- clean (110) surface of tungsten, Cl atom (in Cl2Ti; bonded to Ti, and to W of the surface; one of 2 alike) of the adsorbed product of the step TiCl3* → TiCl2* + Cl* (earlier: TiCl4 dissociates at its bond to Cl), coverage 0.88 per nm²: PBEsol ΔSCF on r2SCAN+rVV10 geometries (remark: its lab check passed, but had no case like this; the product may have lower forms) Cl 2p3/2 core-level binding energy (CLBE, Fermi-level reference, aligned to one measured peak) 198.96 eV
- HfSi2 (hafnium disilicide) in Cmcm, freestanding [001]-oriented nanowire, 0.41 nm in diameter,, 3 atoms per repeat, as HfSi2, 300 K, current along the wire: PBEsol on rescaled r2SCAN geometries (remark: not checked against measurements; functionals differ widely on its moments; gapped, so only thermal carriers conduct and the value is very unsure) G_ball 1.42 G₀, Sharvin conductance per unit cross section GSh/A 0.837 ×10¹⁵ S/m², ballistic conductance per unit area relative to bulk 1.99, conductivity relative to bulk at the same constant relaxation time 0.916
- the reaction N2H4* → 2 NH2* on Ir(211) precovered with 1.6 (EtCp) per nm², 1.82 nm² cell: harmonic transition-state theory on optB88-vdW//rev-vdW-DF2 (remark: the same calculation in rev-vdW-DF2 missed its lab check on clean surfaces' barriers; any barrier to entering the layer is left out) log10(sr) at 300 °C, with sr the reactive sticking coefficient without blocking by the layer 0.0
- hydroxylated monoclinic HfO2(001), with 7.6 bridging OH per nm², surface Hf atom (bonded to 6 O, and to N of the adsorbate; 1.0 Å below the adsorbate-free surface's top heavy atom) beside reacted ZrCp(NMe2)3 (turned into C11H24N3Zr (with H from the slab, on Hf and O)), coverage 0.95 per nm²: PBEsol ΔSCF on r2SCAN+rVV10 geometries (remark: its lab check passed, but had no case like this; its calibration, in a metal, may not carry over; other products may be lower; less sure for a transition metal in a compound) EB(Hf 4f7/2) (adsorbate-free surface E_vac = 0, calibrated to one experimental line) 21.12 eV
- α-cristobalite SiO2(101) slab with 4.9 single Si–OH groups per square nanometer of surface, reaction In-O-H* + Ti(OMe)4 → In-O-Ti(OMe)3* + MeOH (next cycle's ligand exchange; following O-H* + InMe3 → O-InMe2* + CH4 and then O-InMe2* + H2O → O-InMe(OH)* + CH4 and then O-InMe(OH)* + H2O → O-In(OH)2* + CH4; the grafted In is bonded to one O and one OH of the surface), 1.63 nm² cell: transition-state theory on rev-vdW-DF2//r2SCAN+rVV10 (remark: r2SCAN+rVV10 missed its lab check on barriers; the products lie above the transition state; the starting surface has a lower form) base-10 log of the elementary-step rate constant, in s⁻¹, from the adsorbed initial state at 100 °C 3.1, base-10 log of the elementary-step rate constant, in s⁻¹, from the adsorbed initial state at 200 °C 5.2, base-10 log of the elementary-step rate constant, in s⁻¹, from the adsorbed initial state at 300 °C 6.7, base-10 log of the elementary-step rate constant, in s⁻¹, from the adsorbed initial state at 400 °C 7.6
- initially bare β-Si3N4(10-10), then modified (added HF: 6.8 per nm²), recoil ejection of SiF2 from the surface, kick along the outward normal to the group SiF2 as a whole, which has 2 Si-N bonds to the surface and whose Si lies 2.26 Å below the highest atom, 1.32 nm² cell at 0 K: r2SCAN molecular dynamics (remark: not checked against measurements; the threshold for a recoil of one of its atoms alone could be quite different) recoil energy threshold 13.2 eV, recoil threshold in units of the frozen-atom removal energy 1.62
- O/Ru(0001) at θ = 1/4 ML, hcp hollow sites, (2×2), band of the antisymmetric C-H stretch of CH3 bonded to N (the highest in wavenumber of 3 such; 9 modes per cell) at the reacting site after the step Hf(NMe2)4 → Hf(NMe2)3* + NMe2*, 1.0 nm² cell: r2SCAN+rVV10 (remark: the product may have lower forms) mean bond distance of the stretching bonds 1.094 Å, Cartesian IFC between the bonded atoms in the bond direction 29.4 eV/Å²
- Si on Ga's site with added H near the interface of Si3N4 on the polar faces of GaN, 5.9 Å into the GaN from interface 1, the Ga face, (0001), of GaN against Si3N4: TASK (remark: one site in one model; a metastable level in HSE06; the passivant doesn't stay bonded at the defect; the same calculation in HSE06 missed its lab check) defect transition level (+2/+1) above EV of GaN 2.48 eV, defect transition level (+1/0) above EV of GaN 1.48 eV
- m-zirconium oxide, Mg incorporated on the Zr sublattice next to Cl incorporated on the O sublattice, charge +3, on the O site with 3 Zr at 2.05 to 2.16 Å: r2SCAN meta-GGA Bader charge of one O atom 3.3 Å from the defect center -1.30 e, Bader charge of one Zr atom 3.4 Å from the defect center 2.63 e, Bader charge of one O atom 3.6 Å from the defect center -1.26 e, Bader charge of one O atom 3.7 Å from the defect center -1.24 e, Bader charge of one Zr atom 3.9 Å from the defect center 2.65 e, Bader charge of one O atom 3.9 Å from the defect center -1.35 e
- 4H-carborundum, Cl incorporated on the C sublattice next to B incorporated on the Si sublattice, 4H polytype, charge -1, spin 1/2, on the hexagonal site of C and the quasi-cubic site of Si, about C1 symmetry, nucleus: Si with 4 C at 1.88 to 1.90 Å, 2.67 Å from the atom with the most spin: DD-PBE0 on HSE06 geometries (remark: the isotropic part lacks core polarization) A_iso(²⁹Si) -10.3 MHz, anisotropic HF interaction constant b for ²⁹Si (defined by A∥ = a + 2b) -1.68 MHz
- step SiH2I2* → SiH2I* + I* on F-precovered CsCl-type RuSi(110) (Ru/Si termination, 12.3 F nm⁻²), 0.97 nm² cell: harmonic transition-state theory on r2SCAN+rVV10//rev-vdW-DF2 (remark: the same calculation in rev-vdW-DF2 missed its lab check on clean surfaces' barriers; the surface itself rearranges; the layer rearranges into a lower form than its reference; an adsorbed state may be short-lived; it may split as it lands; the layer has a lower arrangement that the search missed; counts from the reactant's rearranged layer; the top may be too high, as its layer is in a higher form than the reactant's; may include a further rebuilding of the surface; only an estimate, as no saddle converged; further bonds break past the saddle) lg(k_fwd/s⁻¹) at 200 °C -3.7, lg(k_fwd/s⁻¹) at 300 °C -1.0, lg(k_fwd/s⁻¹) at 400 °C 0.8
- InGaZnO4 (amorphous, quench rate = 3 K/ps), Ga atom (neighbours O at 1.81, 1.84, 1.85 and 1.91 Å; nearest metal In at 3.10 Å; 2.43 Å from the defect) at interstitial H (charge +1; as a hydroxyl; nearest metals Ga at 2.4 Å, Zn at 2.5 Å, In at 2.9 Å, Zn at 3.0 Å and Ga at 3.3 Å): HSE06 on r2SCAN geometries (remark: such values missed their lab check; a learned potential made the glass; the sign means little, as η is near 1) C_Q(⁷¹Ga) -17.1 MHz, electric field gradient asymmetry parameter 0.92